an O vacancy near the interface of HfO2/SiO2 on Si(001), 1.7 Å into the amorphous SiO2 from interface 3, the second interface of SiO2 with HfO2, at a site bonded to 2 Si by TASK (remark: one site in one model; a metastable level in HSE06; not converged with the cell's size; the same calculation in HSE06 missed its lab check) -> (+2/+1) charge transition level above the Si VBM 0.76 eV